{"formula": "F", "sg": "Fmmm", "xc": "HSE06+D3", "remark": "without LO-TO splitting", "highest Γ-point phonon frequency [cm^-1]": 1100}
{"formula": "CaIn2O4", "sg": "P2_1/m", "xc": "r2SCAN meta-GGA", "direction-averaged hole mass mh (harmonic mean) [m0]": 1.850}
{"formula": "Mo2SnN", "sg": "P6_3/mmc", "xc": "r2SCAN+SOC", "heat of formation [eV atom⁻¹]": -0.02}
{"formula": "Mn2N", "sg": "P63/mmc", "case": "+1.2% biaxial strain in the (0001) plane", "xc": "TPSS", "average volume per atom [Å³ per atom]": 8.8}
{"formula": "SiCl4", "sg": "C2/c", "case": "at 3 GPa", "xc": "HSE06+D3(BJ)", "remark": "without LO-TO splitting", "highest Γ-point phonon frequency [cm^-1]": 646}
{"formula": "MgZr2Zn", "sg": "P4/mmm", "xc": "HSE06 hybrid DFT", "remark": "doubtful", "Fermi velocity averaged over the Fermi surface [10⁵ m/s]": 3.952}
{"formula": "MnPd2In", "sg": "Fm-3m", "case": "at 2.5 GPa", "expt.": "MnPd2In (cubic, Fm-3m) at ambient pressure: ordered moment 4.3 μB (for Mn, 4.2 K)", "xc": "rVV10+SOC", "density of states within about 0.2 eV of the Fermi energy [states/eV per atom]": 0.493, "largest on-site spin moment [μ_B]": 3.785, "largest absolute orbital contribution to an atom's magnetic moment [μ_B]": 0.015}
{"formula": "Ba4Hg", "sg": "I4/m", "case": "constrained to the Ba4Zn lattice", "xc": "r2SCAN meta-GGA", "wavenumber of the lowest-lying optical phonon at the Brillouin zone centre (negative if imaginary) [cm^-1]": 39.36}
{"formula": "CuHg2ScTe4", "sg": "Cm", "xc": "HISS", "theoretical smallest valence-to-conduction band gap at the same k-point [eV]": 1.422, "direction-averaged hole mass mh (harmonic mean) [m0]": 0.312}
{"formula": "Ta3Mo5", "sg": "P4mm", "xc": "DFT-LDA", "density of states within about 0.2 eV of the Fermi energy [states/eV per atom]": 0.546}
{"formula": "ScPtCd", "sg": "I4mm", "xc": "WC", "theoretical band gap [eV]": 0.00}
{"formula": "Ba2MgS2Cl2", "sg": "I4/mmm", "xc": "WC", "CBM effective mass [m0]": 0.83}